PBEsol on HSE06 geometries gives a Li–Be defect pair (Li$_\text{Ga}$–Be$_\text{Ga}$) in beta-gallium oxide (charge -2, spin 1/2, on the Ga site with 4 O at a mean 1.84 Å and the Ga site with 6 O at a mean 2.00 Å, about C1 symmetry, nucleus: Ga with 4 O at 1.82 to 1.88 Å, 1.88 Å from the atom with the most spin) (remark: the isotropic part lacks core polarization) an isotropic ⁶⁹Ga hyperfine coupling a of -86.5 MHz and an axial ⁶⁹Ga hyperfine coupling b (A∥ = a + 2b) of 1.67 MHz.

r²SCAN on HSE06 geometries predicts that an interstitial Mo atom in wurtzite gallium nitride (P6$_3$mc) (charge +3, spin 3/2, about Cs symmetry, nucleus: Ga with 4 N at 1.91 to 2.02 Å, 2.81 Å from the atom with the most spin) (remark: the isotropic part lacks core polarization; in a test radical the isotropic part was over 25% off the all-electron value) has an isotropic ⁶⁹Ga hyperfine coupling a of 8.03 MHz and an axial ⁶⁹Ga hyperfine coupling b (A∥ = a + 2b) of -0.36 MHz.

PBEsol on HSE06 geometries gives Te on P's site next to interstitial H in zinc-blende GaP (F-43m) (charge +1, spin 1/2, about Cs symmetry, nucleus: Ga with 3 P at 2.32 to 2.36 Å, 1 H at 2.61 Å and 1 Te at 2.66 Å, 3.69 Å from the atom with the most spin) (remark: this charge is never the stable one; the isotropic part lacks core polarization) an isotropic ⁶⁹Ga hyperfine coupling a of 307 MHz and an axial ⁶⁹Ga hyperfine coupling b (A∥ = a + 2b) of 9.37 MHz.

hybrid DFT (HSE06) gives a Si–N defect pair (Si$_\text{Ga}$–N$_\text{As}$) in cubic gallium arsenide (charge 0, spin 1/2, about Cs symmetry, nucleus: Ga with 4 As at 2.45 to 2.48 Å, 7.59 Å from the atom with the most spin, mean of 2 alike) (remark: this charge is never the stable one; probably depends on the cell's size; rough, as it's sensitive to the k-mesh; the isotropic part lacks core polarization) an isotropic ⁶⁹Ga hyperfine coupling a of 147 MHz and an axial ⁶⁹Ga hyperfine coupling b (A∥ = a + 2b) of 2.74 MHz.